Computed values

transition-state theory on r2SCAN+rVV10 run on Ge(111), with one F on each top Ge atom, etch step (*Ge)GeF3 + H2O(g) → *GeH + GeF3(OH)(g) (H2O breaking the last Ge-Ge back bond; once the site has reacted with 2 F2), 1.25 nm² cell (remark: this method missed its lab check on barriers; a higher saddle may lie on the way; an adsorbed atom starts beneath the surface; other bonds change too) finished: log10 of the forward rate per vacant site (s⁻¹) from the gas at a reactant partial pressure of 1 Torr and 250 °C = 1.8, log10 of the forward rate per vacant site (s⁻¹) from the gas at a reactant partial pressure of 1 Torr and 600 °C = 2.0, log10 of the rate constant in s⁻¹ for reaction from the adsorbed state at 25 °C = 0.3, log10 of the rate constant in s⁻¹ for reaction from the adsorbed state at 250 °C = 6.1, log10 of the rate constant in s⁻¹ for reaction from the adsorbed state at 600 °C = 9.2
transition-state theory on RPBE//r2SCAN+rVV10 run on α-cristobalite SiO2(101) with a single-silanol density of 4.9 nm⁻², reaction O-H* + SiI4 → O-SiI3* + HI (first ligand exchange), 1.63 nm² cell (remark: r2SCAN+rVV10 missed its lab check on barriers) finished: log10 of the gas-surface reaction rate per available site (s⁻¹) at a reactant partial pressure of 1 Torr and 100 °C = -22.6, log10 of the gas-surface reaction rate per available site (s⁻¹) at a reactant partial pressure of 1 Torr and 200 °C = -18.0, log10 of the gas-surface reaction rate per available site (s⁻¹) at a reactant partial pressure of 1 Torr and 300 °C = -15.0, log10 of the gas-surface reaction rate per available site (s⁻¹) at a reactant partial pressure of 1 Torr and 400 °C = -12.8
transition-state theory on HSE06-D3(BJ)//r2SCAN+rVV10 with a CCSD(T) cluster correction run on (10-10) surface of β-Si3N4 terminated by NH2 (4.5 nm⁻²) and NH (4.5 nm⁻²), etch step (*N)Si(OH)3 + H2O(g) → *NH + Si(OH)4(g) (H2O breaking the last Si-N back bond; once the site has reacted with 2 H2O; the site also has a dative bond to *NH2), 1.32 nm² cell (remark: r2SCAN+rVV10 missed its lab check on barriers; a barrierless path may exist; a higher saddle may lie on the way; a lower path may exist) finished: log10 of the forward rate per vacant site (s⁻¹) from the gas at a reactant partial pressure of 1 Torr and 25 °C = -8.6, log10 of the forward rate per vacant site (s⁻¹) from the gas at a reactant partial pressure of 1 Torr and 250 °C = -4.0, log10 of the forward rate per vacant site (s⁻¹) from the gas at a reactant partial pressure of 1 Torr and 600 °C = -1.5, log10 of the rate constant in s⁻¹ for reaction from the adsorbed state at 25 °C = -8.6, log10 of the rate constant in s⁻¹ for reaction from the adsorbed state at 250 °C = 0.4, log10 of the rate constant in s⁻¹ for reaction from the adsorbed state at 600 °C = 5.1
transition-state theory on RPBE//r2SCAN+rVV10 run on Si(110), with one H on each top Si atom, etch step (*Si)(*SiH)2Si• + CF4(g) → (*Si)(*SiH)2SiF + CF3(g) (the dangling bond taking F from CF4), 1.25 nm² cell (remark: r2SCAN+rVV10 missed its lab check on barriers; semilocal DFT tends to lower or remove radicals' barriers) finished: log10 of the forward rate per vacant site (s⁻¹) from the gas at a reactant partial pressure of 1 Torr and 25 °C = -18.2, log10 of the forward rate per vacant site (s⁻¹) from the gas at a reactant partial pressure of 1 Torr and 250 °C = -8.9, log10 of the forward rate per vacant site (s⁻¹) from the gas at a reactant partial pressure of 1 Torr and 600 °C = -3.7